First-principles data

| formula | space group | theory | density of electronic states g(E) within roughly 0.4 eV on either side of the Fermi level [states/eV per atom] |
|---|---|---|---|
| TiMoVO6 | P42nm, #102 | DFT-r2SCAN | 0.395 |
| TiNbWAl9 | Cm, #8 | DFT-HSE06 | 0.137 |